DFT results

PET-OMat-S (machine-learned potential) run on S3 Se5 Ta1 W3 [P1], substitutional Re impurity at the W site (next to 1 S and 5 Se), substitution level 1/6 (remark: doubtful: it includes the strain energy of another functional's geometry) finished: substitution energy = 1.10 eV
vdW-DF2 run on Fe2PtNi [I-4m2] (remark: doubtful: it includes the strain energy of another functional's geometry) finished: ΔEf = -0.01 eV per atom
BEEF-vdW run on ordered PbSe₀.₅Te₀.₅ [Pm], substitutional As impurity at the Te site (site 2 of 3), substitution level 1/6 (remark: doubtful: it includes the strain energy of another functional's geometry) finished: substitution energy = 1.30 eV
r²SCAN run on Ag1 Mg4 Y1 [Pmma] finished: a-axis length = 8.826 Å, b lattice parameter = 4.086 Å, c-axis lattice parameter = 7.724 Å, density = 3.506 g cm⁻³, mean nearest-neighbour distance = 2.838 Å, shortest interatomic contact = 2.725 Å
r²SCAN run on Ca1 Cu2 Ge1 S4 [I4̄2m], substitutional P impurity at the S site, substitution level 1/16 finished: substitution energy = 1.58 eV
SevenNet-0+D3(BJ) (machine-learned potential) run on indium arsenide, substitutional Zr impurity at the In site, substitution level 1/27 finished: substitution energy = -0.35 eV
LC-ωPBE run on Ge4 Hf3 Mn4 Rh4 Zr1 [P4̄3m] finished: theoretical bandgap energy = 4.86 eV
WC run on ordered Hf₀.₅Zr₀.₅B₂ [P6/mmm], (112̄0) surface plane, 7.9-Å-thick slab finished: electronic DOS in a window of about ±0.2 eV centered on the Fermi energy = 0.442 states/eV per atom
HISS run on Ag1 Cl6 Cs1 Te1 [P312], (112̄0) surface plane, 10.4-Å-thick slab finished: theoretical smallest direct gap = 3.342 eV
HSE run on Po1 Se1 [P4/mmm] finished: atomic volume = 30.3 Å^3/atom
GGA-PBEsol run on As1 In4 P2 Sb1 [I4̄2m] finished: theoretical gap between the highest occupied and lowest unoccupied levels = 0.000 eV
optPBE-vdW run on Ca2 Ga1 Pt2 Sn3 [Cm], (010) surface plane, 10.9-Å-thick slab finished: theoretical bandgap energy = 0.00 eV
PBEsol+DMFT run on Al2 Mn1 O8 W1 [Cmmm], neutral Al-on-W antisite, 48-atom host supercell finished: maximum dynamically screened moment of a d shell in the paramagnetic state = 2.887 μB, max. instantaneous d moment = 3.115 μB
HSEsol run on Cu1 Pt2 Si2 Sr1 [P3̄m1], (101̄0) surface plane, 10.8-Å-thick slab finished: E_vac − EF = 4.57 eV
GAM run on Fe1 O12 Sc4 V3 [P1̄] finished: electronic DOS in a window of about ±0.4 eV centered on the Fermi energy = 0.609 states/eV per atom, spin polarisation near the Fermi level = 45.36 %, largest local spin magnetic moment μ_spin = 3.787 μB
MACE-MPA-0 (machine-learned potential) run on Cr4FeIr4 [Imm2] finished: Debye characteristic temperature from elastic data = 420.4 K